At the r²SCAN level, the (010) surface of Gd3InTa12O36 (Cm) shows a surface energy σ of 1.10 J m-2.
At the r²SCAN level, the (211) surface of La3Pd6Ga2 (Im-3m) shows a surface energy σ of 1.25 J m-2.
According to r2SCAN+rVV10, the (110) surface of PtSi₂Sr (Cmcm, orthorhombic) has a work function Φ of 2.73 eV.
At the r²SCAN level, a neutral Al vacancy in AlRhTm (Pnma, orthorhombic) (remark: 4f moments left out) shows a change in net magnetic moment per vacancy of 0.00 μB.
According to r²SCAN, the (100) surface of GeSc₂Te₄ (C2/m, monoclinic) has an IP of 4.99 eV.
According to HISS, CuGaMg₂S₄ (I4̄2m, tetragonal) has a band gap calculated with HISS of 3.54 eV and a calculated difference between the lowest direct and fundamental band gaps (E_dir − Eg) in HISS of 0.00 eV.
According to r²SCAN, the (001) surface of Al₂₇As₁₈Cu₈LiSe₁₈ (P4̄m2, tetragonal) (remark: may be polar) has a surface energy σ of 0.84 J m-2.
According to r²SCAN, Al₃Mn₂Pa₃ (Cmcm, orthorhombic) has a volume of 20.2 Å3/atom.